At the rVV10 level, Mn substituting for Ta (site 2 of 2) in 6R-TaSe2 [R3m] (1 in 8) shows a density of states within about 0.4 eV of the Fermi energy of 0.486 states/eV per atom, a spin polarization near the Fermi level of -17.92 %, a net μ_spin per cell of 1.116 Bohr magnetons and a maximum spin magnetic moment on a single atom of 1.751 Bohr magnetons.

According to PET-OMAD-S (machine-learned potential), a neutral Sn-on-In antisite defect (Sn(In)) in intermetallic Zr₂InSn [P4/mmm] (32-atom cell, chemical potentials of the pure elements) has an energy of formation of -0.11 eV.

At the LDA level, the (110) surface of Mg4Ga2N [I41/amd] (7.5 Å film) (remark: doubtful) shows a density of states within about 0.2 eV of the Fermi energy of 0.418 states/eV per atom.

At the r2SCAN level, the (112̄0) facet of HgS₂SeZn₂ [R3m] (3.9 Å thick layer) shows a valence band maximum below the vacuum level of 6.25 eV.

At the HSE06 level, calcium chromium niobium oxide (Ca₂CrNbO₆) [P2₁/c] (remark: not the ground state) shows a volume per atom of 11.4 Å³ per atom.

At the r2SCAN level, the (100) facet of barium palladium phosphide (BaPdP) [I4₁md] (4.4 Å thick layer) (remark: doubtful) shows a density of states within about 0.2 eV of the Fermi energy of 0.479 states/eV per atom.

According to r2SCAN, Ti9In2Pd16 [C2/m] (far pair) has a density of states within about 0.4 eV of the Fermi energy of 0.462 states/eV per atom and a pair interaction energy (negative = attractive) of 0.128 eV.

At the r2SCAN level, a neutral As-on-Pd antisite defect (As(Pd)) (site 2 of 3) in As₃La₂PPd₄ [P4̄m2] (40-atom cell, chemical potentials of the pure elements) shows an energy of formation of 1.80 eV.

At the HSE06 level, a Nb-for-W substitution (Nb(W)) (next to 6 Te) in Mo₂STe₇W₂ [P3m1] (1/6 substitution) (remark: doubtful: it includes the strain energy of another functional's geometry) shows a substitution energy of -1.08 eV.

According to HSE06, the (010) surface of AgCdInSe3 [Cm] (8.5 Å film) has a γ_surf of 0.27 J/m².

At the r2SCAN-L level, the (112̄0) facet of intermetallic Pt₂SnBi [P6̄m2] (10.6 Å thick layer) shows a work function of 4.39 eV.

According to GAM, the neutral H interstitial (Hᵢ) in intermetallic SrZn₃Ga₉ [P1̄] (26-atom cell, chemical potentials of the pure elements) (remark: doubtful: it includes the strain energy of another functional's geometry) has an energy of formation of 0.96 eV.

At the rev-vdW-DF2 level, a two-dimensional structure of iron tantalum telluride (FeTaTe₃) [P2₁/m] (1 monolayer) shows a density of states within about 0.2 eV of the Fermi energy of 0.399 states/eV per atom and a maximum spin magnetic moment on a single atom of 1.962 Bohr magnetons.

At the HSE06 level, a neutral In-on-Mg antisite (next to 4 In, 6 Mg and 2 Zn) in Mg5ZnIn2 [C2/m] (32-atom cell) shows a density of states within about 0.4 eV of the Fermi energy of 0.333 states/eV per atom.

According to r2SCAN+SOC, a N-for-S substitution (N(S)) (site 2 of 2) in Pt₃S₂Se₂Te₂ [P3m1] (1/8 substitution) (remark: doubtful: it includes the strain energy of another functional's geometry) has a substitution energy of 3.49 eV.

According to PBEsol, the (010) surface of Ag2CdSiS3Te [Cm] (15.7 Å film) has a γ_surf of 0.35 J/m².